HSE06 hybrid DFT gives K2BiO3F [I4mm] a ΔEf of -1.49 eV/atom.
mBEEF gives ZrTaC [R3m] (remark: doubtful: it includes the strain energy of another functional's geometry) a ΔEf of -0.56 eV/atom.
DFT (PBEsol) gives Sr3Al2O6 [#139] a ΔEf of -3.02 eV/atom. Measurements on Sr3Al2O6 (Pa-3) find a formation enthalpy of -844.79 kcal/mol, or -3.3303 eV/atom (298 K).
PET-OMAD-S (machine-learned potential) predicts that ordered Hf0.5Zr0.5VGe [#107] has a ΔEf of -0.70 eV/atom.
PET-MAD-S 1.6 (machine-learned potential) gives InAl2GaAsP3 [Pm] a ΔEf of -0.54 eV/atom.
r2SCAN+rVV10+SOC gives ordered Sn0.5Ge0.5Se0.25Te0.75 [#160] (remark: doubtful: it includes the strain energy of another functional's geometry) a ΔEf of -0.18 eV/atom.
PET-OMat-S (machine-learned potential) gives Nb5TiCN5 [#156] a ΔEf of -1.07 eV/atom.
r2SCAN+SOC gives CuTi2Sb2P [Cm] a ΔEf of -0.37 eV/atom.
mBEEF predicts that Na2AuCoO4 [#6] (remark: doubtful: it includes the strain energy of another functional's geometry) has a ΔEf of -1.25 eV/atom.
r2SCAN meta-GGA predicts that InGa5As6 [P31m] has a ΔEf of -0.43 eV/atom.
DFT-LDA gives ordered Al0.25In0.375Ga0.375N [#156] (remark: doubtful: it includes the strain energy of another functional's geometry) a ΔEf of -0.73 eV/atom.
PET-OMat-S (machine-learned potential) predicts that Fe2NiSi [#216] has a ΔEf of -0.31 eV/atom.
AM05 gives Cd5ZnS2Te4 [P3m1] a ΔEf of -0.38 eV/atom.
BLYP gives Ti3Co2In3 [P-62m] (remark: doubtful: it includes the strain energy of another functional's geometry) a ΔEf of -0.13 eV/atom.
DFT (PBEsol) predicts that B2S3 [Cmc21] has a ΔEf of -0.42 eV/atom. In the lab, B2S3 (phase not stated) shows a formation enthalpy of -240.6 kJ/mol (298 K).
vdW-DF-C09 gives Pb2MgSnTe4 [#160] (remark: doubtful: it includes the strain energy of another functional's geometry) a ΔEf of -0.48 eV/atom.
rSCAN gives IrRhCdIn [#216] a ΔEf of -0.20 eV/atom.
r2SCAN meta-GGA predicts that Mg2Pt5Cu [I4/mmm] has a ΔEf of -0.60 eV/atom.
PET-OMat-S (machine-learned potential) gives ordered In0.75Al0.25Sb [#38] a ΔEf of -0.11 eV/atom.
HSE06 hybrid DFT predicts that AgZnSn [#216] has a ΔEf of 0.09 eV/atom.
r2SCAN meta-GGA gives LiTiPtGa [F-43m] a ΔEf of -0.89 eV/atom.
HSE06 hybrid DFT gives Ca4N2HI [#166] a ΔEf of -1.00 eV/atom.
r2SCAN meta-GGA gives MoB4 [#194] a ΔEf of -0.26 eV/atom.
DFT (PBEsol) gives CaZn2Si2 [#194] a ΔEf of -0.13 eV/atom.
SOGGA predicts that Mo4GaC2As [#187] has a ΔEf of -0.19 eV/atom.
DFT (PBEsol) gives SrAg2Se2 [P-3m1] a ΔEf of -0.86 eV/atom.
r2SCAN+rVV10 gives tetragonal scheelite BiVO4 [#88] a ΔEf of -2.17 eV/atom.
DFT (PBEsol) gives AlRu2B2 [P4/mbm] a ΔEf of -0.36 eV/atom.
TM gives Ir4CuAl3 [#123] (remark: doubtful: it includes the strain energy of another functional's geometry) a ΔEf of -0.67 eV/atom.
SCAN gives CrAl3Ga [#166] a ΔEf of 0.00 eV/atom.
MACE-MPA-0 (machine-learned potential) predicts that Ta3TiMo2 [#123] has a ΔEf of -0.11 eV/atom.
PET-OMat-S (machine-learned potential) predicts that NiPtCu8 [#83] has a ΔEf of -0.04 eV/atom.